Simulation summary

Mo(110) (clean surface), surface Mo atom (bonded to H and 10 Mo, and to Si of the adsorbate; level with the adsorbate-free surface's top heavy atom; one of 2 alike) beside reacted SiH2(NHtBu)2 (split into C8H21N2Si (on Mo) and H (on Mo)), θ = 0.65 nm⁻² | r²SCAN on r²SCAN+rVV10 geometries (remark: other products may be lower) | Bader charge on Mo in the ground state: 0.10 e | Bader charge on core-ionised Mo, counting the hole's positive charge: -0.39 e